Calculated properties

β-gallium oxide, nearest-neighbor Be_Ga–Al_Ga pair, charge +1, spin 1, on the Ga site with 4 O at a mean 1.84 Å and the Ga site with 6 O at a mean 2.00 Å, about C1 symmetry, nucleus: Ga with 4 O at 1.81 to 1.93 Å, 3.37 Å from the atom with the most spin
functional: r2SCAN on HSE06 geometries
remark: the isotropic part lacks core polarization; in a test radical the isotropic part was over 25% off the all-electron value
⁶⁹Ga isotropic hyperfine coupling: -33.7 MHz
axial hyperfine coupling constant b of ⁶⁹Ga (with A∥ = a + 2b): -0.63 MHz

GaN (gallium nitride), nearest-neighbor Mn_Ga–As_N pair, charge +1, spin 3/2, about Cs symmetry, nucleus: Ga with 4 N at 1.94 to 1.99 Å, 3.19 Å from the atom with the most spin, mean of 2 alike
functional: r2SCAN on HSE06 geometries
remark: the isotropic part lacks core polarization; in a test radical the isotropic part was over 25% off the all-electron value
⁶⁹Ga isotropic hyperfine coupling: 14.2 MHz
axial hyperfine coupling constant b of ⁶⁹Ga (with A∥ = a + 2b): 0.69 MHz

GaP (gallium phosphide), nearest-neighbor H_i–V_Ga pair, charge 0, spin 1, about C3v symmetry, nucleus: Ga with 4 P at 2.36 to 2.38 Å, 2.36 Å from the atom with the most spin, mean of 6 alike
functional: r2SCAN on HSE06 geometries
remark: rough, as it's sensitive to the k-mesh; the isotropic part lacks core polarization; in a test radical the isotropic part was over 25% off the all-electron value
⁶⁹Ga isotropic hyperfine coupling: -12.4 MHz
axial hyperfine coupling constant b of ⁶⁹Ga (with A∥ = a + 2b): 2.83 MHz

InGaZnO4 (IGZO) (P2/m), nearest-neighbor W_In–Li_Zn pair, Ga and Zn ordered in rows, charge +1, spin 1/2, on the In site with 6 O at a mean 2.19 Å, about C1 symmetry, nucleus: Ga with 5 O at 1.84 to 2.11 Å, 3.6 Å from the atom with the most spin
functional: PBEsol on HSE06 geometries
remark: sensitive to the k-mesh; the isotropic part lacks core polarization
⁶⁹Ga isotropic hyperfine coupling: 23.1 MHz
axial hyperfine coupling constant b of ⁶⁹Ga (with A∥ = a + 2b): 1.42 MHz